Tl2HfCl4Br2 in #12
functional: rMS-RPBEl
remark: doubtful: it relaxed to a cell whose proportions differ from the given one's by over 8%
formation energy: -1.38 eV atom⁻¹

Ag2CuSnS4 in #82
functional: r2SCAN+D3(BJ)-ATM+SOC
remark: doubtful: it includes the strain energy of another functional's geometry
formation energy: -0.36 eV atom⁻¹